Task: estimate the r2SCAN result for the $\mathrm{Cl_{Te}}$-$\mathrm{P_{Te}}$ complex in cadmium telluride CdTe (defect charge 0, Cs point symmetry).
Answer: mean bond length d_P–Cd from the defect P to its 4 nearest Cd atoms (64-atom host supercell, 1×1×1 k-mesh) 2.506 Å, mean bond length d_Cl–Cd from the defect Cl to its 3 nearest Cd atoms (64-atom host supercell, 1×1×1 k-mesh) 2.786 Å and net μ$_{spin}$ 0 μ_B